Simulation summary

r2SCAN run on ScPt2Au in I4/mmm finished: electron occupation of the 3d subshell per scandium atom = 1.8, mean energy of the filled scandium 3d states measured from the Fermi level = -2.93 eV, electron occupation of the 5d subshell per platinum atom = 9.1, mean energy of the filled platinum 5d states measured from the Fermi level = -3.01 eV, electron occupation of the 5d subshell per gold atom = 9.6, mean energy of the filled gold 5d states measured from the Fermi level = -4.83 eV
r2SCAN+rVV10 run on CsLaMgTe3 in Cmcm finished: electron occupation of the 5p subshell per cesium atom = 6.0, occupied Cs 5p band center relative to the valence band maximum = -8.05 eV, electron occupation of the 5d subshell per lanthanum atom = 1.9, electron occupation of the 4f subshell per lanthanum atom = 0.2, occupied La 4f band center relative to the valence band maximum = -0.70 eV, electron occupation of the 5s subshell per tellurium atom = 1.8
r2SCAN+rVV10 run on C12H15Cl2O4P in P21 finished: electron occupation of the 2p subshell per oxygen atom = 4.7, occupied O 2p band center relative to the valence band maximum = -3.50 eV, electron occupation of the 3p subshell per chlorine atom = 5.0, occupied Cl 3p band center relative to the valence band maximum = -2.87 eV
r2SCAN run on Ca2Zn3Ga4Sn in P-4m2 finished: electron occupation of the 5s subshell per tin atom = 1.3, mean energy of the filled tin 5s states measured from the Fermi level = -8.23 eV, electron occupation of the 5p subshell per tin atom = 2.9, mean energy of the filled tin 5p states measured from the Fermi level = -4.12 eV
r2SCAN run on Ta6Mo3Fe in P21/m finished: electron occupation of the 5d subshell per tantalum atom = 4.0, mean energy of the filled tantalum 5d states measured from the Fermi level = -2.10 eV, electron occupation of the 4d subshell per molybdenum atom = 5.3, mean energy of the filled molybdenum 4d states measured from the Fermi level = -2.10 eV, electron occupation of the 3d subshell per iron atom = 6.8, mean energy of the filled iron 3d states measured from the Fermi level = -2.05 eV
r2SCAN run on monoclinic lanthanum disulfide finished: electron occupation of the 5d subshell per lanthanum atom = 1.8, electron occupation of the 4f subshell per lanthanum atom = 0.2, occupied La 4f band center relative to the valence band maximum = -1.88 eV, electron occupation of the 3p subshell per sulfur atom = 4.5, occupied S 3p band center relative to the valence band maximum = -2.63 eV
r2SCAN run on MgAu2Sb in P4/mmm finished: electron occupation of the 5d subshell per gold atom = 9.8, mean energy of the filled gold 5d states measured from the Fermi level = -4.79 eV, electron occupation of the 5s subshell per antimony atom = 1.9, mean energy of the filled antimony 5s states measured from the Fermi level = -9.40 eV, electron occupation of the 5p subshell per antimony atom = 3.8, mean energy of the filled antimony 5p states measured from the Fermi level = -3.62 eV
r2SCAN+U run on TaV(PO4)3 in R3c finished: electron occupation of the 5d subshell per tantalum atom = 2.3, occupied Ta 5d band center relative to the valence band maximum = -5.96 eV, electron occupation of the 3d subshell per vanadium atom = 2.9, occupied V 3d band center relative to the valence band maximum = -3.92 eV, electron occupation of the 3p subshell per phosphorus atom = 1.0, occupied P 3p band center relative to the valence band maximum = -6.41 eV
r2SCAN+rVV10 run on C7H4BrNO3 in P21/c finished: electron occupation of the 2p subshell per nitrogen atom = 1.8, occupied N 2p band center relative to the valence band maximum = -7.73 eV, electron occupation of the 4p subshell per bromine atom = 4.9, occupied Br 4p band center relative to the valence band maximum = -1.97 eV
r2SCAN run on Ca4ZnIn in C2/c finished: electron occupation of the 3d subshell per zinc atom = 10, mean energy of the filled zinc 3d states measured from the Fermi level = -7.17 eV, electron occupation of the 5s subshell per indium atom = 1.7, mean energy of the filled indium 5s states measured from the Fermi level = -5.17 eV, electron occupation of the 5p subshell per indium atom = 3.8, mean energy of the filled indium 5p states measured from the Fermi level = -1.13 eV
r2SCAN run on SrEr2S4 in Pnma finished: electron occupation of the 5d subshell per erbium atom = 1.8, electron occupation of the 3p subshell per sulfur atom = 4.9, occupied S 3p band center relative to the valence band maximum = -1.86 eV
r2SCAN run on rock-salt lanthanum nitride finished: electron occupation of the 5d subshell per lanthanum atom = 1.5, occupied La 5d band center relative to the valence band maximum = -1.65 eV, electron occupation of the 4f subshell per lanthanum atom = 0.2, occupied La 4f band center relative to the valence band maximum = -1.21 eV, electron occupation of the 2p subshell per nitrogen atom = 4.0, occupied N 2p band center relative to the valence band maximum = -1.32 eV